DFT results

Formula  Symmetry  Functional  C44 [GPa]  Maximum atom-resolved spin moment [Bohr magnetons]  Poisson's ratio (Voigt–Reuss–Hill average)  Polycrystalline P-wave velocity [km s⁻¹]  Isotropic aggregate VS [km s⁻¹]  Debye temperature from elastic wave velocities [K]
SnCoF6  R-3  DFT (PBEsol)  42.09  2.684  0.112  3.583  2.369  324.9